DFT results

| Formula | Space group | Functional | Result |
|---|---|---|---|
| NaSbS$_{2}$ | R-3m | r2SCAN+rVV10 | E$_{form}$ -0.8 eV/atom |
| GaBe$_{2}$CuTe$_{4}$ | I-42m | hybrid DFT (HSE06) | cell volume per atom 25 Å^3/atom |
| L10 HgPt | - | DFT (r2SCAN) | total magnetic moment per atom 0.0 Bohr magnetons per atom |
| TlNaSe$_{2}$ | R-3m | DFT (r2SCAN) | pressure derivative of the average refractive index (dn/dP) -10.12 10⁻³ per GPa; maximum stress-optic coefficient 148.09 per TPa; highest AO figure of merit for longitudinal acoustic waves 136.7 10⁻¹⁵ s³/kg |